Task: estimate the HSE06 result for Fe<sub>2</sub>Ge<sub>2</sub>La<sub>3</sub> (Immm).
Answer: computed band gap 0.00 eV

Q: What does r2SCAN give for Al<sub>2</sub>Hf<sub>2</sub>Ni<sub>3</sub>Pd (P3m1) (-1% uniaxial strain along [11-20])?
A: The average DOS within approximately ±0.2 eV of the Fermi level is 0.558 states/eV per atom, the energy relative to the unstrained structure is 0.838 meV atom⁻¹ and the tension-positive uniaxial stress is -1.792 GPa.

Task: estimate the PBEsol result for Cr<sub>2</sub>N (Pbcn).
Answer: length of lattice vector a 4.375 Å, unit-cell edge length b 5.456 Å, length of lattice vector c 4.675 Å, crystal density 7.023 g/cm^3 and mean NN distance 1.890 Å
As measured, Cr2N (hexagonal, P-31m) has a density of 6.51 g/cm³ (theoretical).

Task: estimate the PET-OMat-S (machine-learned potential) result for MnCoPd2Ni2 (P2/m).
Answer: polycrystalline shear modulus in the Voigt-Reuss-Hill approximation 64.13 GPa, Young's modulus (Voigt–Reuss–Hill average) 171.0 GPa, Poisson's ratio (Hill) 0.333, v<sub>L</sub> (polycrystal) 5.173 km/s, isotropic aggregate V<sub>S</sub> 2.587 km/s and θ<sub>D</sub>^el 369.1 K

Q: What does r2SCAN+rVV10 give for MoS<sub>8</sub>SnTi<sub>2</sub> (P3m1)?
A: The V/N is 20.2 A^3/atom.

Task: estimate the PBEsol result for Cl<sub>5</sub>STaTl<sub>2</sub> (I4mm).
Answer: computed band gap 1.90 eV

Q: What does MACE-MPA-0 (machine-learned potential) give for InNa<sub>4</sub>ScTe<sub>8</sub>Y<sub>2</sub> (C2/m)?
A: The compression modulus is 26 GPa.

Task: estimate the PBEsol result for Mg<sub>6</sub>O<sub>8</sub>Sn (Fm-3m) (remark: doubtful).
Answer: orientationally averaged effective hole mass (harmonic average) 1.547 mₑ